Compound & Symmetry & Method & Remark & Formation energy per atom [eV atom⁻¹] \\
\hline
Cr4N & Cmmm & RPA@r²SCAN & - & -0.13 \\
monoclinic Bi$_{2}$Ba$_{2}$O$_{2}$Se$_{3}$ & C2/m, monoclinic & GGA-PBEsol & - & -1.56 \\
orthorhombic Al$_{9}$Nb$_{2}$W & Fmmm, orthorhombic & HSE06 hybrid DFT & - & -0.39 \\
rhombohedral TiGa$_{2}$MgO$_{6}$ & R3, rhombohedral & MACE-MPA-0 (machine-learned potential) & - & -2.51 \\
hexagonal AgBa$_{2}$LiSb$_{2}$ & P-6m2, hexagonal & vdW-DF-cx & - & -0.95 \\
rhombohedral AlZnSbS & R3m, rhombohedral & DFT-LDA & doubtful: it includes the strain energy of another functional's geometry & -0.44 \\
tetragonal LiY$_{3}$Mg$_{2}$ & P4/mmm, tetragonal & rMS-RPBEl & - & -0.04 \\
rhombohedral Sc$_{3}$AlO$_{6}$ & R3, rhombohedral & RPA@r²SCAN & - & -3.69 \\
tetragonal PtPdNb & I4mm, tetragonal & RPA@r²SCAN & - & -0.61 \\
tetragonal Al$_{3}$Fe$_{4}$ & I4/mmm, tetragonal & r2SCAN meta-GGA & - & -0.19 \\
trigonal BaSWO$_{6}$ & P3, trigonal & HSE06 hybrid DFT & - & -2.07 \\
monoclinic Sb$_{4}$Te$_{4}$SeS & P2/m, monoclinic & HSE06+D3(BJ) & - & -0.20 \\
Mo3S3Se2Te & P3m1 & HSE06+D3(BJ) & doubtful: it includes the strain energy of another functional's geometry & -0.73 \\
tetragonal Ga$_{4}$Zn$_{2}$Ca & I4/mmm, tetragonal & GGA-PBEsol & - & -0.21 \\
orthorhombic Ga$_{2}$Zr & Cmcm, orthorhombic & MACE-MPA-0 (machine-learned potential) & - & -0.52 \\
triclinic ZnAlSn$_{6}$Ca$_{4}$ & P1, triclinic & SOGGA & doubtful: it includes the strain energy of another functional's geometry & -0.48 \\